First-principles data

ZrWSe5 (space group I4mm)
functional: PBE
density of states within about 0.2 eV of the Fermi level: 0.573 states/eV per atom

orthorhombic TaW (space group Cmmm)
functional: PBE
density of states within about 0.2 eV of the Fermi level: 0.766 states/eV per atom
mean Fermi velocity: 6.240 10⁵ m/s